First-principles data

Formula & Symmetry & System & Method & Remark & Result & observed \\
\hline
TiHfP & P6̄2m & - & LAK & - & reflectance at 589 nm 61.38 %; refractive index at 589 nm 2.991; extinction coefficient at 589 nm 3.880; refractive index at 193 nm 2.319; extinction coefficient at 193 nm 1.914 & - \\
Co₂NiSi₂ & Pmma & - & PBEsol & - & reflectance at 589 nm 53.22 %; refractive index at 589 nm 2.365; extinction coefficient at 589 nm 2.983; refractive index at 193 nm 2.117; extinction coefficient at 193 nm 2.461 & - \\
IrGe & Pnma & at 12 GPa & r2SCAN & - & reflectance at 589 nm 38.61 %; refractive index at 589 nm 3.639; extinction coefficient at 589 nm 1.480; refractive index at 193 nm 2.672; extinction coefficient at 193 nm 2.248 & - \\
NbHfSi₄C₆ & Cm & - & r2SCAN & - & reflectance at 589 nm 27.39 %; refractive index at 589 nm 3.161; extinction coefficient at 589 nm 0.314; refractive index at 193 nm 2.007; extinction coefficient at 193 nm 1.529 & - \\
Sn₅SSe₄ & C2/m & under 6 GPa & LDA & - & reflectance at 589 nm 67.64 %; refractive index at 589 nm 4.588; extinction coefficient at 589 nm 5.048; refractive index at 193 nm 1.071; extinction coefficient at 193 nm 1.822 & - \\
Zr3Pt2Si4 & C2/m & - & r2SCAN & - & reflectance at 589 nm 52.83 %; refractive index at 589 nm 3.436; extinction coefficient at 589 nm 3.076; refractive index at 193 nm 1.978; extinction coefficient at 193 nm 2.244 & - \\
GaCdTiMg & Pmmm & -1% (010) biaxial strain & PBEsol & - & reflectance at 589 nm 48.26 %; refractive index at 589 nm 3.201; extinction coefficient at 589 nm 2.664; refractive index at 193 nm 0.611; extinction coefficient at 193 nm 2.461 & - \\
Al₆N₂P₃As & P3m1 & under 8 GPa & PBEsol & - & reflectance at 589 nm 27.21 %; refractive index at 589 nm 3.175; extinction coefficient at 589 nm 0.130; refractive index at 193 nm 1.828; extinction coefficient at 193 nm 2.624 & - \\
TaPd7 & C2/m & - & r2SCAN & - & reflectance at 589 nm 64.27 %; refractive index at 589 nm 3.533; refractive index at 193 nm 0.958; extinction coefficient at 193 nm 1.899 & - \\
Zn₃Pb₃S₂Te₄ & P4mm & - & vdW-DF2 & - & reflectance at 589 nm 48.82 %; refractive index at 589 nm 4.428; extinction coefficient at 589 nm 2.268; refractive index at 193 nm 1.069; extinction coefficient at 193 nm 1.715 & - \\
Pd₃RuNb₂Si₄ & P4̄m2 & under 15 GPa & r2SCAN & - & reflectance at 589 nm 54.92 %; refractive index at 589 nm 3.880; extinction coefficient at 589 nm 3.258; refractive index at 193 nm 1.884; extinction coefficient at 193 nm 2.039 & - \\
TiCo2CuAlGa & Pmm2 & Pmm2 order with 0% unlike pairs & PBEsol & - & reflectance at 589 nm 53.96 %; refractive index at 589 nm 4.066; extinction coefficient at 589 nm 3.108; refractive index at 193 nm 1.506; extinction coefficient at 193 nm 2.399 & - \\
Al₂Mo₃ & P4/mbm & under 10 GPa & r2SCAN & - & reflectance at 589 nm 45.07 %; refractive index at 589 nm 3.503; refractive index at 193 nm 1.451; extinction coefficient at 193 nm 1.922 & - \\
Al₄BN₄As & R3m & under 1 GPa & r2SCAN & - & reflectance at 589 nm 34.95 %; refractive index at 589 nm 1.865; extinction coefficient at 589 nm 1.805; refractive index at 193 nm 1.882; extinction coefficient at 193 nm 1.007 & - \\
gold (Au) & - & -1.5% (111) biaxial strain & AM05 & - & reflectance at 589 nm 54.38 %; refractive index at 589 nm 1.344; extinction coefficient at 589 nm 2.508; refractive index at 193 nm 1.898; extinction coefficient at 193 nm 1.362 & unstrained Au (Fm-3m): refractive index 0.21 (at 600 nm, 298 K, bulk sample) \\
Sr2ZnPBi & Cmc21 & at 4 GPa & PBEsol & - & reflectance at 589 nm 45.27 %; refractive index at 589 nm 4.652; extinction coefficient at 589 nm 1.433; refractive index at 193 nm 1.235; extinction coefficient at 193 nm 1.948 & - \\
lead zirconate (PbZrO₃) & R3̄c & under +3% shear between [11̄00] and [0001] & HSE06+BSE & - & reflectance at 589 nm 20.24 %; refractive index at 589 nm 2.636 & unstrained PbZrO3 (Pbam): refractive index 2.2 (at 589 nm, greatest principal value) \\
Ir₂Sr₂GeSi & P4mm & - & vdW-DF2 & - & reflectance at 589 nm 41.56 %; refractive index at 589 nm 2.523; extinction coefficient at 589 nm 2.204; refractive index at 193 nm 1.337; extinction coefficient at 193 nm 1.663 & - \\
YCaSe₂ & R3̄m & - & r2SCAN & - & reflectance at 589 nm 8.042 %; refractive index at 589 nm 1.110; extinction coefficient at 589 nm 0.613; refractive index at 193 nm 2.458; extinction coefficient at 193 nm 1.788 & - \\
Al₆In₂Sb₅As₃ & P3m1 & - & PBEsol & - & reflectance at 589 nm 40.42 %; refractive index at 589 nm 4.428; extinction coefficient at 589 nm 0.514; refractive index at 193 nm 0.904; extinction coefficient at 193 nm 2.298 & - \\
In₄AuNi₇ & P6̄m2 & - & r2SCAN & - & reflectance at 589 nm 47.11 %; refractive index at 589 nm 2.324; extinction coefficient at 589 nm 2.555; refractive index at 193 nm 1.365; extinction coefficient at 193 nm 2.167 & - \\
SbTeSe3 & P21/m & - & OFR2 & - & reflectance at 589 nm 40.44 %; refractive index at 589 nm 2.901; extinction coefficient at 589 nm 2.065; refractive index at 193 nm 1.130; extinction coefficient at 193 nm 1.513 & - \\
VMgO₃ & Cmcm & -1% (010) biaxial strain & OFR2 & - & reflectance at 589 nm 13.62 %; refractive index at 589 nm 2.029; extinction coefficient at 589 nm 0.469; refractive index at 193 nm 2.168; extinction coefficient at 193 nm 1.016 & - \\
AlAu₃ & Immm & - & PBEsol & - & reflectance at 589 nm 68.63 %; refractive index at 589 nm 2.063; extinction coefficient at 589 nm 4.114; extinction coefficient at 193 nm 1.728 & - \\
NiAuIn4 & P4/mmm & - & TM & - & reflectance at 589 nm 59.39 %; refractive index at 589 nm 3.439; extinction coefficient at 589 nm 3.764; refractive index at 193 nm 0.729; extinction coefficient at 193 nm 1.757 & - \\
Ga₂Hf₆C & P4/mmm & - & PBEsol & - & reflectance at 589 nm 49.81 %; refractive index at 589 nm 3.810; refractive index at 193 nm 1.371; extinction coefficient at 193 nm 2.267 & - \\
In₂Ni₃Se₂ shandite & - & - & r2SCAN & - & reflectance at 589 nm 44.18 %; refractive index at 589 nm 3.047; extinction coefficient at 589 nm 2.336; refractive index at 193 nm 1.498; extinction coefficient at 193 nm 2.445 & - \\
LaScAl2O6 & P-3m1 & +1.5% uniaxial strain along [11-20] & G0W0+BSE & - & reflectance at 589 nm 11.95 %; refractive index at 589 nm 2.056 & - \\
Ni₆SnMn & P4/mmm & - & PBEsol & - & reflectance at 589 nm 66.42 %; refractive index at 589 nm 2.733; extinction coefficient at 589 nm 4.315; refractive index at 193 nm 1.366; extinction coefficient at 193 nm 2.006 & - \\
ZrPbSe₃ & Pm3̄m & - & PBEsol & - & reflectance at 589 nm 51.53 %; refractive index at 589 nm 3.368; extinction coefficient at 589 nm 2.952; refractive index at 193 nm 1.289; extinction coefficient at 193 nm 1.504 & - \\
Sc₂Ba₃O₇ & I4/mmm & - & PBEsol & - & reflectance at 589 nm 1.964 %; refractive index at 589 nm 1.234; extinction coefficient at 589 nm 0.210; refractive index at 193 nm 2.334; extinction coefficient at 193 nm 1.147 & - \\
BiFeO3 & R-3c & - & PBEsol & doubtful & reflectance at 589 nm 29.20 %; refractive index at 589 nm 2.772; extinction coefficient at 589 nm 1.197; refractive index at 193 nm 1.970; extinction coefficient at 193 nm 1.978 & BiFeO3 (R3c): refractive index 2.91 (at 1550 nm, 298 K, polycrystalline film, spectroscopic ellipsometry) \\